First-principles data

At the r2SCAN+rVV10 level, a self-supporting (101)-cut sheet of tetragonal anatase (I41/amd) TiO2 made up of 6 layers of cations (2×1 supercell, non-passivated, 1 Al_Ti and 1 F_O in each 39 Å² cell, dopants placed in the second cation layer) (remark: this method missed its lab check) shows an E(Al in the given layer) − E(Al at the film center) of -0.050 eV per Al.
At the PBEsol on r2SCAN+rVV10 geometries level, a substrate-free HfO2 film 6 cation layers thick, cut parallel to the (-111) plane of the monoclinic P21/c crystal (with 2 H2O taken up on each face, doped with 1 Al for Hf and 1 interstitial H per 44 Å² cell, dopants in the outermost cation layer) (remark: the same calculation in r2SCAN+rVV10 missed its lab check) shows an E(Al in the given layer) − E(Al at the film center) of -0.701 eV per Al.